Calculated properties

## GaN, As-Sc pair (As(N)–Sc(Ga)), charge +2, spin 1, about Cs symmetry, nucleus: N with 4 Ga at 1.91 to 1.97 Å, 3.24 Å from the atom with the most spin, mean of 2 alike
r2SCAN on HSE06 geometries results
CQ(¹⁴N): -0.42 MHz
spin density integrated over the atom's Voronoi cell: 0.095 electrons

## AlN, C-Zr pair (C(N)–Zr(Al)), charge +1, spin 1/2, about C3v symmetry, nucleus: N with 4 Al at 1.90 to 1.96 Å, 5.08 Å from the atom with the most spin
r2SCAN on HSE06 geometries results
CQ(¹⁴N): 0.56 MHz
spin density integrated over the atom's Voronoi cell: 0.012 electrons

## hexagonal BN, Be-Si pair (Be(B)–Si(B)), at the measured lattice, charge +1, spin 1/2, about C1 symmetry, nucleus: N with 2 B at 1.45 to 1.46 Å and 1 Be at 1.58 Å, with the most spin
r2SCAN on HSE06 geometries results
CQ(¹⁴N): 4.19 MHz
spin density integrated over the atom's Voronoi cell: 0.426 electrons